According to GGA-PBEsol, Ti₃C₂N (Immm, #71) has a formation energy from the elements of -1.30 eV/atom.

At the PBE+D3(BJ) level, NaBiS₂ (Fdd2, #43) shows a formation energy from the elements of -0.87 eV/atom.